Computed values

Nb-Ta-Mo compound Nb3Ta4Mo (P4/mmm) | r2SCAN | average volume per atom: 17.7 Å^3/atom
Ni-Pd-Co compound NiPd3Co4 (C222) | PET-OMat-S (machine-learned potential) | bulk elastic modulus: 148 GPa
trigonal Se (P3121), (11-20) biaxial strain, ε = -0.8% | r²SCAN+rVV10 | calculated energy band gap: 1.11 eV; vs observed: unstrained Se (hexagonal, P3121): band gap 1.74 eV (300 K)
I2Br (C2), +3% uniaxial strain parallel to [010] | HSE06+D3 (remark: doubtful: it relaxed to a cell whose proportions differ from the given one's by over 8%) | calculated energy band gap: 2.25 eV
GaAl3As2BiSb (Cm) | HSE06 | calculated minimum direct band gap: 0.663 eV
RaPbSe2 (R-3m) | PET-MAD-S 1.6 (machine-learned potential) | lowest optical phonon frequency at Γ (imaginary shown as negative): 45.59 cm^-1
zirconium titanium hafnium oxide ZrTiHf2O8 (Immm) | PBEsol (remark: without LO-TO splitting) | top zone-centre optical mode: 795 cm^-1
CsRbHgGeSe4 (I-4) | LDA | orientationally averaged effective hole mass (harmonic average): 0.615 m_0 | maximum zone-centre vibrational frequency of the computational cell: 264.1 cm^-1